Calculated properties

| formula | symmetry | functional | refractive index at 589 nm (across c) | refractive index at 589 nm (along c) |
|---|---|---|---|---|
| NaY2SbO6 | R3, rhombohedral | r²SCAN shifted to the HSE06 gap | 1.87 | 1.84 |